Simulation summary

r2SCAN+rVV10 gives layered hexagonal (held flat) AlN with Mg on 8.33% of the cation sites and Zr on 8.33% of the cation sites (clamped to the wurtzite phase's (0001) plane at 0% biaxial strain, one quasi-random Al40Mg4Zr4N48 cell) (remark: not checked against measurements) an energy relative to the wurtzite film of 323.0 meV per formula unit.

r2SCAN+rVV10 gives Ca-Hf co-doped h-BN-like GaN (16.7% Ca, 16.7% Hf of cation sites), constrained to be planar (lattice-matched in plane to wurtzite (0001), biaxially strained by +2%, one SQS supercell (Ga₃₂Ca₈Hf₈N₄₈)) (remark: not checked against measurements) an energy relative to the wurtzite film of 250.2 meV per formula unit.

DFT (r2SCAN) predicts that AlN with 6.25% cation-site Si doping compensated by 2.08% cation-site vacancies in the layered-hexagonal (h-BN-type) phase, layers held planar (lattice-matched in plane to wurtzite (0001), biaxially strained by +2%, one SQS supercell (Al₄₄Si₃N₄₈)) (remark: not checked against measurements) has an energy relative to the wurtzite film of 278.3 meV per formula unit.